Calculations on a kink in a step parallel to the [011] direction on the (100) facet of Al (Fm$\bar{3}$m) (non-reconstructed (29 $\bar{5}$ 3) vicinal model, 11.4 Å between kinks, 10.3 Å terraces) with RPBE on rescaled PBEsol geometries (remark: the same calculation in r2SCAN+rVV10 missed its lab check; not converged with the slab's thickness or the k-mesh) yield an energy cost of forming a single kink of 121 meV, an average thermal kink spacing estimated at 25 °C for non-interacting kinks of 16 nm, an average thermal kink spacing estimated at 200 °C for non-interacting kinks of 3.0 nm and an average thermal kink spacing estimated at 400 °C for non-interacting kinks of 1.4 nm. With RPBE on rescaled PBEsol geometries, we obtain for a kink in a step parallel to the [1$\bar{1}$1] direction on the (110) facet of W (Im$\bar{3}$m) (unreconstructed, from vicinal (13 11 $\bar{4}$) and (11 7 $\bar{2}$) surfaces, kink spacings 9.1 and 7.3 Å, terrace widths 9.3 and 8.7 Å, averaged over the two kink types) (remark: the same calculation in r2SCAN+rVV10 missed its lab check) an energy cost of forming a single kink of 412 meV, an average thermal kink spacing estimated at 25 °C for non-interacting kinks of 1.3e+06 nm, an average thermal kink spacing estimated at 200 °C for non-interacting kinks of 3400 nm and an average thermal kink spacing estimated at 400 °C for non-interacting kinks of 170 nm.